DFT results

When a neutral vacant carbon site (VC) (next to 2 Nb and 4 Ta) in orthorhombic TaNbCN (Pmm2) (32-atom supercell) is calculated with r2SCAN meta-GGA, the mean radial shift ⟨Δr⟩ of the defect's first neighbours (negative if inward) is 0.045 Å and the largest host-atom relaxation distance is 0.051 Å.